Computed values

At the EAM (force field) level, MgTaPt6 (space group P4/mmm, No. 123) shows a wavenumber of the lowest-lying optical phonon at the Brillouin zone centre (negative if imaginary) of 62.70 cm⁻¹.

According to PET-OMat-S (machine-learned potential), MnCu5 (space group Cmmm) has a wavenumber of the lowest-lying optical phonon at the Brillouin zone centre (negative if imaginary) of 145.0 cm⁻¹.

According to GFN1-xTB (tight binding), GeSi5 (space group P-3m1) (-2% uniaxial strain along [0001]) has a wavenumber of the lowest-lying optical phonon at the Brillouin zone centre (negative if imaginary) of 48.77 cm⁻¹.

According to r²SCAN, Sr2PtO4 (space group Cmmm, No. 65) has a wavenumber of the lowest-lying optical phonon at the Brillouin zone centre (negative if imaginary) of 87.18 cm⁻¹.

According to GGA-PBEsol, Al3SbAs2 (space group P-3m1, No. 164) has a wavenumber of the lowest-lying optical phonon at the Brillouin zone centre (negative if imaginary) of 71.43 cm⁻¹.

According to GGA-PBEsol, HgCd2SSe2 (space group Cm, No. 8) has a wavenumber of the lowest-lying optical phonon at the Brillouin zone centre (negative if imaginary) of 28.62 cm⁻¹.

According to SevenNet-0 (machine-learned potential), TiRu2Ni (space group I-4m2, No. 119) has a wavenumber of the lowest-lying optical phonon at the Brillouin zone centre (negative if imaginary) of 123.2 cm⁻¹.

At the GGA-PBEsol level, AgCd (space group Pm-3m) (+0.75% biaxial strain in the (001) plane) shows a wavenumber of the lowest-lying optical phonon at the Brillouin zone centre (negative if imaginary) of 134.7 cm⁻¹.

According to PET-MAD-S 1.6+D3(BJ) (machine-learned potential), HRhS2 (space group Pmn21, No. 31) has a wavenumber of the lowest-lying optical phonon at the Brillouin zone centre (negative if imaginary) of 103.9 cm⁻¹.

According to EAM (force field), Ti2Cu3 (space group Cmcm) (remark: doubtful: it relaxed to a cell whose proportions differ from the given one's by over 8%) has a wavenumber of the lowest-lying optical phonon at the Brillouin zone centre (negative if imaginary) of 13.96 cm⁻¹.

At the EAM (force field) level, TiTaAl (space group P63/mmc, No. 194) shows a wavenumber of the lowest-lying optical phonon at the Brillouin zone centre (negative if imaginary) of -56.12 cm⁻¹.

According to PET-OMat-S (machine-learned potential), LaTiNi2Ge2 (space group P-3m1, No. 164) has a wavenumber of the lowest-lying optical phonon at the Brillouin zone centre (negative if imaginary) of 91.93 cm⁻¹.

According to GGA-PBEsol, Hf2Mo (space group C2/m, No. 12) has a wavenumber of the lowest-lying optical phonon at the Brillouin zone centre (negative if imaginary) of 92.88 cm⁻¹.

At the PET-OMat-S (machine-learned potential) level, ZrTiV3Co (space group R3m, No. 160) shows a wavenumber of the lowest-lying optical phonon at the Brillouin zone centre (negative if imaginary) of 106.2 cm⁻¹.

According to GGA-PBEsol, B6As (space group R-3m, No. 166) has a wavenumber of the lowest-lying optical phonon at the Brillouin zone centre (negative if imaginary) of 223.0 cm⁻¹, an orientationally averaged electronic relative permittivity εr,∞ of 7.751, a direction-averaged n(0) of 2.784 and a ne − no of 0.041.

According to r²SCAN, NaBaCdP (space group P4/nmm, No. 129) has a wavenumber of the lowest-lying optical phonon at the Brillouin zone centre (negative if imaginary) of 24.73 cm⁻¹.

At the PET-OMAD-S (machine-learned potential) level, Ag3Cd (space group Pm-3m, No. 221) shows a wavenumber of the lowest-lying optical phonon at the Brillouin zone centre (negative if imaginary) of 106.2 cm⁻¹.

At the SevenNet-0 (machine-learned potential) level, Zr4InGa (space group C2/m) (remark: doubtful: it relaxed to a cell whose proportions differ from the given one's by over 8%) shows a wavenumber of the lowest-lying optical phonon at the Brillouin zone centre (negative if imaginary) of 39.62 cm⁻¹.

According to PET-MAD-S 1.6 (machine-learned potential), SrCdCu2As2 (space group P-3m1, No. 164) has a wavenumber of the lowest-lying optical phonon at the Brillouin zone centre (negative if imaginary) of 60.28 cm⁻¹.

At the PET-OMat-S (machine-learned potential) level, Rh2Ir4In7Sn (space group Pm, No. 6) shows a wavenumber of the lowest-lying optical phonon at the Brillouin zone centre (negative if imaginary) of 44.85 cm⁻¹.

According to MACE-MPA-0 (machine-learned potential), CoInRu4 (space group Pm, No. 6) has a wavenumber of the lowest-lying optical phonon at the Brillouin zone centre (negative if imaginary) of 61.33 cm⁻¹.

At the r2SCAN+D3(BJ) level, C7H4F2Se (space group P21/m, No. 11) (at a pressure of 0.5 GPa) (remark: doubtful: the cell isn't fully relaxed) shows a wavenumber of the lowest-lying optical phonon at the Brillouin zone centre (negative if imaginary) of 25.11 cm⁻¹.

According to MACE-MPA-0 (machine-learned potential), Zr2CrAu (space group P4/mmm) has a wavenumber of the lowest-lying optical phonon at the Brillouin zone centre (negative if imaginary) of 79.20 cm⁻¹.

According to GGA-PBEsol, Nb4AlC2 (space group R-3m, No. 166) has a wavenumber of the lowest-lying optical phonon at the Brillouin zone centre (negative if imaginary) of 69.97 cm⁻¹.

According to PET-OMat-S (machine-learned potential), ordered Mg0.25Hg0.75S0.25Te0.75 (space group R3m, No. 160) has a wavenumber of the lowest-lying optical phonon at the Brillouin zone centre (negative if imaginary) of 16.52 cm⁻¹.

At the PET-OMat-S (machine-learned potential) level, ordered CoS0.5Se0.5 (space group I-42d, No. 122) shows a wavenumber of the lowest-lying optical phonon at the Brillouin zone centre (negative if imaginary) of -69.57 cm⁻¹.

At the AM05 level, Ca3ZnO (space group Pm-3m, No. 221) shows a wavenumber of the lowest-lying optical phonon at the Brillouin zone centre (negative if imaginary) of 123.0 cm⁻¹.

According to SevenNet-0 (machine-learned potential), UIrGa5 (space group P4/mmm, No. 123) (+0.5% uniaxial strain parallel to [100]) has a wavenumber of the lowest-lying optical phonon at the Brillouin zone centre (negative if imaginary) of 71.25 cm⁻¹.

At the PET-OMat-S (machine-learned potential) level, IrPtNi2Al4 (space group R-3m, No. 166) shows a wavenumber of the lowest-lying optical phonon at the Brillouin zone centre (negative if imaginary) of 57.95 cm⁻¹.

According to PET-OMAD-S (machine-learned potential), In5PSb4 (space group Cmmm) has a wavenumber of the lowest-lying optical phonon at the Brillouin zone centre (negative if imaginary) of -100.1 cm⁻¹.

According to PET-OMat-S (machine-learned potential), LaMnSiN (space group P4/nmm, No. 129) has a wavenumber of the lowest-lying optical phonon at the Brillouin zone centre (negative if imaginary) of 98.70 cm⁻¹.

At the PET-MAD-S 1.6 (machine-learned potential) level, IrCuCdGa (space group I-4m2, No. 119) shows a wavenumber of the lowest-lying optical phonon at the Brillouin zone centre (negative if imaginary) of 101.6 cm⁻¹.